DFT results

| crystal | space group | system | method | volume per atom [Å^3/atom] |
|---|---|---|---|---|
| LaIr3Si2 | P6/mmm, #191 | under 7.5 GPa | PET-MAD-S 1.6 (machine-learned potential) | 16.2 |